Crystal & Space group & Case & Theory & Result \\
\hline
SiO2 & C2/m & Fe-for-Si substitution (site 1 of 3), 1 in 12 & HSE06 & unit cell dimension a 10.34 Å; unit-cell parameter b 15.16 Å; cell length c 9.056 Å; average distance from the dopant site to its 4 nearest neighbors 1.760 Å; volume change per atom 0.218 % \\
Ti3AgS6 & R-3 & - & r²SCAN & atomic volume 19.6 Å³ per atom \\